{"compound": "B2Co3V", "space_group": "P6/mmm, #191", "method": "HSE06", "mean density of states in a window of roughly ±0.2 eV centred on E_F [states/eV per atom]": 0.412}
{"compound": "Mo2NbSi2V3", "space_group": "Pmm2, #25", "system": "uniaxially strained by +1.5% along [010]", "method": "PBEsol", "mean density of states in a window of roughly ±0.2 eV centred on E_F [states/eV per atom]": 0.683, "total energy per atom referenced to zero strain [meV per atom]": 3.515, "uniaxial stress (+ tensile, − compressive) [GPa]": 5.235}